SnAuCo2 (space group P4/mmm) by r²SCAN (remark: doubtful: it relaxed to a cell whose proportions differ from the given one's by over 8%) => lowest optical-branch frequency at the BZ center (negative for an imaginary mode) 80.28 cm⁻¹
CsSiH (space group P21/m) by r²SCAN => lowest optical-branch frequency at the BZ center (negative for an imaginary mode) 50.25 cm⁻¹
Ti3Se2Te4 (space group P-3m1) by r2SCAN+D3(BJ) => lowest optical-branch frequency at the BZ center (negative for an imaginary mode) 22.69 cm⁻¹
Co2NbZr2 (space group Immm) by GGA-PBEsol => lowest optical-branch frequency at the BZ center (negative for an imaginary mode) 118.9 cm⁻¹
W2RuPt (space group P4/mmm) by GGA-PBEsol => lowest optical-branch frequency at the BZ center (negative for an imaginary mode) 121.0 cm⁻¹
K2Ca2SbBi (space group P4mm) by PET-OMAD-S (machine-learned potential) => lowest optical-branch frequency at the BZ center (negative for an imaginary mode) 52.11 cm⁻¹
Au4CuGa (space group Cmmm) by HSE (remark: doubtful: it relaxed to a cell whose proportions differ from the given one's by over 8%) => lowest optical-branch frequency at the BZ center (negative for an imaginary mode) 49.11 cm⁻¹
Mg2BeTe3 (space group Cmc21) by GGA-PBEsol => lowest optical-branch frequency at the BZ center (negative for an imaginary mode) 42.41 cm⁻¹, mean electronic dielectric constant ε∞ 6.309, E_onset (α = 10 μm⁻¹) 3.270 eV, optical reflectivity at a wavelength of 589 nm 23.75 %, n(589 nm) 2.901, imaginary part of the refractive index at 193 nm 2.351